an O vacancy with added 2 H near the interface of SiO2 on Si(001) (model 2), 0.8 Å into the Si from interface 1 | HSE06 (remark: one site in one model; not checked against measurements) | total detachment energy of 2 H to free atoms at unchanged charge state 0: 4.52 eV | E_bind (positive = bound) referenced to 2 H atoms in vacuum, E_F = E_V of Si: 4.52 eV | binding energy relative to 2 atomic H (positive if bound), Fermi level at the center of the Si bandgap: 4.52 eV | binding energy of 2 H atoms with respect to free atoms, positive for bound, Fermi level at the Si conduction-band edge: 4.52 eV